Relaxed structures from a DFT study of interstitial H in amorphous In-Ge oxide (In:Ge = 5:1)

They can include metastable forms and reference structures, such as a clean host or a free molecule. Learned potentials proposed many of the starting structures, and made any amorphous part.

A periodic cell (Ge10HIn50O95, charge -1), relaxed in r2SCAN:
156
Lattice="12.6994 0 0 0 12.6994 0 0 0 12.6994" pbc="T T T"
O 5.798 10.721 0.228
O 4.153 3.748 0.294
O 0.656 8.42 0.405
In 0.453 10.552 0.427
In 5.905 2.424 0.479
In 9.486 10.181 0.516
In 9.267 2.773 0.629
O 7.525 0.97 0.674
O 12.384 12.625 0.706
O 12.35 5.938 0.762
O 6.842 6.135 0.811
Ge 6.344 9.121 0.915
In 2.954 1.752 1.01
In 4.039 11.493 0.974
O 9.599 6.961 1.143
H 8.979 7.701 1.244
O 3.405 9.444 1.188
O 1.634 3.333 1.425
In 12.276 3.96 1.385
O 7.451 3.5 1.486
In 11.666 7.666 1.622
O 7.816 9.772 1.804
O 11.024 2.047 1.928
O 10.154 4.314 1.904
O 10.915 9.612 1.919
O 9.778 12.06 1.861
Ge 11.26 0.339 1.966
In 3.182 4.664 2.02
In 8.353 5.393 2.085
O 3.176 6.732 2.201
In 5.401 6.872 2.223
O 2.9 0.067 2.288
In 7.551 12.381 2.251
O 4.846 2.153 2.424
O 1.042 10.258 2.423
In 2.065 8.452 2.6
O 5.627 11.553 2.79
O 5.053 4.907 3.168
In 6.55 3.185 3.401
O 7.503 6.823 3.369
O 0.1 7.58 3.384
O 12.045 12.3 3.375
O 5.136 8.381 3.633
In 1.576 11.795 3.591
O 12.34 4.034 3.667
In 10.367 10.753 3.711
In 4.84 0.572 3.845
O 7.062 1.13 3.81
In 10.303 3.297 3.856
In 6.625 9.856 3.854
O 8.374 4.145 3.997
O 10.129 7.228 3.972
O 8.267 11.282 3.961
O 2.46 4.272 4.072
O 10.06 1.329 4.405
Ge 0.988 3.551 4.691
Ge 8.489 7.249 4.73
Ge 11.653 7.8 4.695
O 0.929 1.775 4.765
O 2.283 9.023 4.825
O 3.516 11.927 4.836
O 11.303 9.465 5.112
In 4.232 4.521 5.169
In 11.822 0.635 5.33
O 3.872 1.952 5.331
O 7.934 8.82 5.296
In 8.391 0.224 5.369
O 6.171 3.601 5.448
In 4.086 8.188 5.402
O 0.841 11.913 5.583
O 5.364 9.89 5.736
O 10.399 11.829 5.668
O 5.753 0.032 5.996
O 10.339 3.737 5.987
In 2.338 0.719 6.117
O 8.602 6.18 6.083
O 4.457 6.361 6.138
O 12.095 6.992 6.148
In 8.21 4.028 6.183
Ge 4.621 11.407 6.343
O 0.868 4.16 6.361
In 1.422 9.994 6.473
O 8.146 1.847 6.735
In 5.47 2.143 6.742
In 11.702 5.014 6.788
O 8.129 11.303 6.941
In 10.381 10.393 7.104
O 2.982 11.386 7.184
O 11.73 1.354 7.318
O 4.215 3.927 7.274
In 7.018 9.473 7.306
O 12.522 9.689 7.709
O 1.767 1.73 7.815
O 2.826 8.67 7.869
O 7.247 4.751 7.973
In 5.37 5.775 8.02
O 6.614 7.541 7.951
O 5.366 10.955 8.005
O 9.72 8.621 8.133
In 9.738 1.767 8.183
O 10.583 5.927 8.245
In 8.556 6.642 8.179
In 2.418 3.823 8.27
In 11.761 7.656 8.334
O 0.836 6.509 8.419
In 6.995 12.384 8.436
O 5.708 1.389 8.55
Ge 0.151 1.739 8.677
Ge 2.297 7.295 8.895
O 3.417 5.918 8.988
O 9.371 3.586 9.105
In 3.5 10.515 9.065
O 10.875 11.039 9.107
O 8.702 0.439 9.325
O 0.55 3.457 9.261
O 7.573 10.051 9.279
O 11.305 1.895 9.716
Ge 12.435 10.328 9.749
O 1.456 10.83 9.748
O 0.554 0.476 9.935
O 3.43 12.531 9.934
In 7.618 4.075 10.1
O 12.128 8.637 10.142
In 9.45 9.787 10.106
O 3.33 3.111 10.182
O 5.772 5.196 10.23
O 8.221 6.396 10.304
In 4.811 1.361 10.432
In 10.937 3.903 10.481
O 4.473 9.515 10.547
O 6.269 12.408 10.505
O 2.056 7.858 10.567
O 11.491 5.914 10.783
In 6.356 10.386 10.917
Ge 1.957 12.426 10.856
O 6.655 2.469 11.157
In 3.89 4.986 11.198
In 8.062 0.49 11.336
In 1.398 3.193 11.319
O 12.054 11.113 11.386
In 11.728 0.68 11.489
In 6.466 6.735 11.538
O 1.839 5.177 11.591
In 0.483 6.8 11.622
O 8.643 11.138 11.629
In 9.758 6.538 11.702
O 9.211 4.327 11.807
O 9.933 8.65 11.791
O 1.806 1.232 11.955
O 9.857 1.292 12.041
In 3.369 8.578 12.035
O 7.058 8.663 11.991
O 12.134 3.044 12.093
O 4.446 6.813 12.132
O 2.261 11.326 12.254
O 4.516 0.827 12.609

A periodic cell (Ge10HIn50O95, charge -1), relaxed in HSE06:
156
Lattice="12.6994 0 0 0 12.6994 0 0 0 12.6994" pbc="T T T"
O 5.753 10.696 0.201
O 4.156 3.751 0.315
O 0.609 8.429 0.426
In 5.905 2.42 0.48
In 9.481 10.174 0.482
In 0.486 10.565 0.472
In 9.257 2.793 0.627
O 7.512 0.959 0.664
O 12.391 12.658 0.738
O 12.394 5.928 0.803
O 6.869 6.127 0.809
Ge 6.339 9.117 0.886
In 2.964 1.768 1.019
In 4.034 11.499 0.973
O 9.616 6.953 1.09
H 8.997 7.685 1.21
O 3.341 9.461 1.153
In 12.282 3.96 1.417
O 1.645 3.337 1.464
O 7.447 3.486 1.495
In 11.658 7.661 1.616
O 7.803 9.773 1.762
O 9.775 12.059 1.842
O 10.992 2.039 1.936
O 10.15 4.303 1.921
O 10.862 9.588 1.913
Ge 11.243 0.338 1.985
In 3.174 4.675 2.038
In 8.365 5.381 2.079
O 3.189 6.739 2.209
In 5.418 6.866 2.195
O 2.886 0.067 2.268
In 7.556 12.414 2.263
O 4.862 2.128 2.439
O 1.04 10.257 2.454
In 2.052 8.443 2.585
O 5.641 11.567 2.78
O 5.038 4.91 3.168
In 6.541 3.167 3.409
O 7.514 6.778 3.365
O 0.091 7.577 3.368
O 12.017 12.282 3.384
O 5.207 8.385 3.595
In 1.568 11.817 3.585
O 12.33 3.992 3.676
In 10.348 10.743 3.693
O 7.068 1.122 3.829
In 6.654 9.877 3.829
In 4.827 0.557 3.863
In 10.286 3.269 3.869
O 8.281 11.289 3.939
O 8.356 4.102 4.005
O 10.122 7.178 3.969
O 2.446 4.269 4.103
O 10.071 1.302 4.429
Ge 0.977 3.527 4.708
Ge 8.484 7.233 4.722
Ge 11.642 7.762 4.673
O 0.896 1.755 4.79
O 2.331 8.959 4.807
O 3.484 11.899 4.813
O 11.26 9.422 5.051
In 4.228 4.559 5.164
O 3.799 1.925 5.338
In 4.156 8.182 5.333
O 7.932 8.809 5.26
In 8.39 0.221 5.386
In 11.803 0.594 5.364
O 6.129 3.572 5.451
O 0.83 11.878 5.571
O 5.363 9.905 5.713
O 10.389 11.778 5.708
O 5.66 0.068 5.976
O 10.31 3.749 5.974
In 2.297 0.687 6.125
O 8.588 6.171 6.077
O 4.502 6.384 6.125
O 12.093 6.954 6.114
In 8.181 4.011 6.185
Ge 4.6 11.404 6.335
O 0.821 4.131 6.369
In 1.487 9.945 6.436
O 8.187 1.856 6.743
In 5.364 2.15 6.742
In 11.663 5.012 6.76
O 7.98 11.39 6.89
In 10.608 10.299 7.064
O 2.961 11.386 7.167
O 4.163 3.959 7.253
In 7.028 9.518 7.276
O 11.714 1.327 7.352
O 12.565 9.562 7.568
O 1.74 1.691 7.831
O 6.655 7.577 7.919
O 2.821 8.705 7.928
O 7.238 4.772 7.966
In 5.391 5.824 8.018
O 5.325 10.973 7.992
O 9.759 8.647 8.121
In 9.729 1.766 8.211
O 10.605 5.957 8.241
In 8.578 6.666 8.159
In 2.408 3.783 8.269
In 11.829 7.642 8.334
O 0.896 6.513 8.433
In 6.967 12.42 8.428
O 5.692 1.421 8.541
Ge 0.136 1.727 8.702
Ge 2.334 7.316 8.936
O 3.49 5.98 9.014
O 9.368 3.59 9.12
In 3.474 10.546 9.065
O 10.974 10.981 9.101
O 7.56 10.088 9.248
O 8.689 0.437 9.332
O 0.577 3.433 9.277
O 11.304 1.926 9.737
O 1.43 10.855 9.784
Ge 12.442 10.326 9.916
O 3.406 12.558 9.939
O 0.523 0.49 10
In 9.432 9.838 10.046
In 7.616 4.078 10.09
O 12.204 8.613 10.141
O 3.345 3.13 10.174
O 5.801 5.201 10.248
O 8.235 6.401 10.281
In 4.818 1.368 10.434
In 10.915 3.908 10.511
O 4.462 9.555 10.536
O 6.266 12.42 10.495
O 2.088 7.84 10.62
O 11.519 5.897 10.824
In 6.348 10.398 10.894
Ge 1.953 12.468 10.882
O 6.649 2.479 11.158
In 3.918 4.982 11.201
In 8.063 0.487 11.336
In 1.408 3.22 11.313
In 6.501 6.723 11.547
O 12.023 11.094 11.488
In 11.753 0.784 11.569
O 1.872 5.176 11.605
In 9.773 6.578 11.649
O 8.641 11.145 11.609
In 0.513 6.786 11.665
O 9.911 8.679 11.715
O 9.21 4.343 11.81
O 1.821 1.284 11.961
O 9.845 1.321 12.041
In 3.445 8.565 12.029
O 7.034 8.669 11.954
O 12.149 3.049 12.112
O 4.485 6.799 12.138
O 2.238 11.387 12.276
O 4.51 0.845 12.606

A periodic cell (Ge10In50O95), relaxed in r2SCAN:
155
Lattice="12.6994 0 0 0 12.6994 0 0 0 12.6994" pbc="T T T"
O 6.039 11.23 0.162
O 4.106 3.841 0.321
O 1.309 8.538 0.285
In 0.511 10.596 0.379
In 5.919 2.578 0.466
In 9.107 9.466 0.53
In 9.29 2.832 0.631
O 7.584 1.145 0.674
O 12.397 12.653 0.714
Ge 6.048 9.594 0.817
O 12.494 6.164 0.904
O 6.619 6.297 0.897
In 4.134 11.784 0.87
In 2.939 1.892 0.987
O 9.364 7.121 0.964
O 4.297 9.461 1.03
In 12.287 4.084 1.344
O 1.601 3.407 1.482
O 7.478 3.659 1.474
O 11.031 2.143 1.916
O 10.195 4.492 1.881
In 11.189 7.393 1.9
O 7.394 9.47 1.931
O 10.731 9.502 1.898
Ge 11.262 0.418 1.96
In 3.13 4.745 2.038
In 8.324 5.561 1.979
O 9.78 12.168 1.973
In 7.609 12.536 2.248
O 2.924 0.184 2.254
O 3.162 6.806 2.315
O 1.307 10.288 2.293
O 4.943 2.203 2.402
In 5.385 6.82 2.466
In 1.825 8.321 2.631
O 5.662 11.655 2.742
O 5.006 4.875 3.201
O 12.107 12.335 3.335
In 6.627 3.259 3.409
O 12.65 7.62 3.419
O 7.407 6.734 3.47
In 1.608 11.857 3.535
O 5.118 8.49 3.591
In 10.349 10.805 3.626
O 12.346 4.152 3.658
In 4.869 0.648 3.829
O 7.122 1.203 3.833
In 10.343 3.409 3.866
In 6.588 9.961 3.922
O 8.242 11.302 3.913
O 8.43 4.208 4.023
O 10.063 7.267 3.957
O 2.441 4.358 4.093
O 10.109 1.431 4.406
Ge 0.967 3.639 4.697
O 0.924 1.859 4.758
Ge 8.412 7.253 4.775
Ge 11.559 7.86 4.779
O 2.21 9.006 4.79
O 3.527 11.996 4.805
O 11.241 9.536 5.109
In 4.23 4.503 5.184
In 8.455 0.282 5.342
In 11.845 0.68 5.303
O 3.9 2.029 5.295
O 7.887 8.84 5.307
In 4.035 8.225 5.376
O 6.231 3.649 5.457
O 0.87 11.953 5.535
O 10.399 11.884 5.612
O 5.315 9.924 5.741
O 5.76 0.077 5.96
O 10.396 3.818 6.032
In 2.347 0.792 6.064
O 8.65 6.234 6.138
O 4.514 6.399 6.064
In 8.271 4.057 6.225
O 11.953 7.046 6.215
Ge 4.624 11.469 6.332
O 0.878 4.228 6.377
In 1.43 10.046 6.443
In 5.508 2.186 6.716
O 8.192 1.831 6.786
In 11.732 5.062 6.944
O 8.147 11.346 6.923
In 10.38 10.47 7.082
O 2.992 11.433 7.161
O 11.742 1.33 7.322
O 4.25 3.945 7.267
In 7.022 9.528 7.312
O 12.562 9.749 7.727
O 1.791 1.769 7.78
O 2.828 8.683 7.764
O 7.253 4.812 7.982
In 5.357 5.82 7.998
O 6.594 7.606 7.964
O 5.397 11.03 7.995
O 9.727 8.713 8.122
In 9.766 1.732 8.248
In 2.419 3.868 8.219
In 8.525 6.718 8.229
O 0.751 6.538 8.308
O 10.539 5.974 8.385
In 11.701 7.73 8.399
In 7.055 12.481 8.414
O 5.768 1.462 8.527
Ge 0.177 1.752 8.65
Ge 2.239 7.298 8.765
O 3.337 5.906 8.854
In 3.522 10.554 9.021
O 9.349 3.567 9.116
O 10.951 11.124 9.088
O 0.534 3.495 9.202
O 7.591 10.11 9.279
O 8.802 0.336 9.398
O 11.347 1.915 9.732
Ge 12.508 10.372 9.71
O 1.538 10.864 9.772
O 0.614 0.505 9.906
O 3.497 12.589 9.937
In 7.579 4.14 10.081
In 9.483 10.001 10.101
O 3.298 3.163 10.161
O 5.693 5.286 10.204
O 12.201 8.698 10.176
In 4.85 1.466 10.397
O 8.102 6.414 10.36
O 2.052 7.847 10.419
In 10.931 3.925 10.464
O 6.346 12.527 10.482
O 4.445 9.637 10.582
In 6.326 10.498 10.831
Ge 2.02 12.47 10.847
O 11.548 5.903 10.901
O 6.57 2.617 11.149
In 1.371 3.223 11.246
In 3.829 5.048 11.178
In 8.154 0.383 11.438
O 12.167 11.163 11.355
In 11.784 0.704 11.495
O 9.87 8.585 11.528
O 1.794 5.199 11.618
In 6.353 6.803 11.58
In 9.734 6.507 11.659
In 0.526 6.891 11.665
O 9.199 4.33 11.785
O 8.627 11.01 11.818
O 1.784 1.257 11.959
In 3.238 8.651 11.981
O 9.91 1.299 12.07
O 12.143 3.115 12.095
O 4.325 6.897 12.072
O 6.785 8.789 12.111
O 2.387 11.352 12.273
O 4.507 0.998 12.568
